{"compound": "a-SiO2 (4.1 OH/nm²)", "system": "etch step (*O)2SiF2 + CHF3(g) → (*O)SiF3 + *OCHF2 (CHF3 breaking the Si-O back bond; once the site has reacted with 1 HF), cleavage of the 1.61 Å bond of the Si initially coordinated by F at 1.57 and 1.58 Å and O at 1.60 and 1.61 Å, cell area 1.45 nm²", "method": "r2SCAN+rVV10", "remark": "one patch of a glass that a learned potential made; one site of one small amorphous model; the surface is metastable, as it has a lower form", "highest occupied level of the slab (before the step, relative to vacuum) [eV]": -8.03, "lowest unoccupied level of the slab (before the step, relative to vacuum) [eV]": -1.70, "change in the cell's outward dipole (with the products adsorbed, from the surface before the step) [e Å]": -0.11}